DFT results

Formula & Symmetry & Case & Theory & Remark & Result \\
\hline
Pb3SiGe4 & P-43m & - & LDA & - & density of states within about 0.2 eV of the Fermi level 0.120 states/eV per atom \\
W3Ag & P2/m & +0.5% biaxial strain in the (001) plane & GGA-PBE & - & density of states within about 0.2 eV of the Fermi level 0.657 states/eV per atom; energy relative to the unstrained cell 0.774 meV/atom; mean in-plane stress, positive in tension 1.584 GPa \\
Ge3Si2C3 & P3m1 & - & GGA-PBEsol & - & density of states within about 0.2 eV of the Fermi level 0.201 states/eV per atom \\
Bi2RuFeO6 & C2/m & - & GGA-PBEsol & - & density of states within about 0.2 eV of the Fermi level 0.582 states/eV per atom; spin polarisation near the Fermi level -37.68 %; largest spin moment on one atom 3.133 μB \\
SrCuMnAs2 & I-4m2 & - & LAK & - & density of states within about 0.2 eV of the Fermi level 0.229 states/eV per atom; spin polarisation near the Fermi level 99.17 %; largest spin moment on one atom 3.947 μB \\
AgRu3Si2 & P6/mmm & - & GGA-PBEsol & doubtful & density of states within about 0.2 eV of the Fermi level 1.090 states/eV per atom \\
B2 MgAu & - & - & PW91 & - & density of states within about 0.2 eV of the Fermi level 0.289 states/eV per atom; mean Fermi velocity 13.38 10⁵ m/s \\
Hf2Ti3CN4 & R3m & - & GGA-PBE & - & density of states within about 0.2 eV of the Fermi level 0.373 states/eV per atom \\